ZnAuLa2Si2 (P-6m2) was studied in PET-OMAD-S (machine-learned potential), where its energy of formation equals -0.76 eV per atom.
Ir3Ru2NiBa3Sb4As2 (C2) was studied in DFT (r2SCAN), where its energy of formation equals -0.62 eV per atom.
Within DFT (r2SCAN), Nb5TaTe8 (Pm) is found to have an energy of formation of -0.53 eV per atom.
Within DFT (r2SCAN), Co2Fe3 (P4/mmm) is found to have an energy of formation of -0.20 eV per atom.
Ga3RhSc4 (P4/mmm) was studied in DFT (PBEsol), where its energy of formation equals -0.73 eV per atom.
Within DFT (PBEsol), Hg2Ag2Au3Mg2 (Cm) is found to have an energy of formation of -0.27 eV per atom.
Within DFT (PBEsol), MgSrGe3 (Cmcm) is found to have an energy of formation of -0.36 eV per atom.
Within DFT (PBEsol), V2Ti6CN3 (Cm) is found to have an energy of formation of -1.14 eV per atom.